Computed values

crystal	symmetry	case	method	remark	result
MgCu4Sn	F-43m	-	SevenNet-0 (machine-learned potential)	-	atomic volume 14.7 Å3/atom
AlB5N6	R32	+0.8% uniaxial strain along [11-20]	GFN1-xTB (tight binding)	-	orientationally averaged effective hole mass (harmonic average) 1.434 m0; E(ε) − E(0) 1.101 meV atom⁻¹; uniaxial stress (tension positive) 4.304 GPa
Fe3Ni3Cd2C2	P4mm	-	DFT-r2SCAN	-	net spin moment 0.74 μB/atom
MgHfO3 (magnesium hafnate)	Pnma	-	HSE06@PBE	-	computed lowest direct band-gap energy E_dir 6.292 eV
TaWMoAl	F-43m	-	DFT-PBE	-	second-order elastic constant C44 98.35 GPa; Drude plasma energy ħω_p averaged over directions 5.324 eV; ρ_0λ averaged over transport directions 6.984 10⁻¹⁶ Ω m²; isotropic Poisson ratio (VRH) 0.424
ZrTi2S6	P-3m1	-	DFT-r2SCAN	-	average electron effective mass 0.65 m0
CeBC	I4mm	-	DFT-PBEsol	-	E_form 0.15 eV atom⁻¹
GaSn	I-4m2	-	DFT-PBE	without LO-TO splitting	top zone-centre optical mode 136 cm-1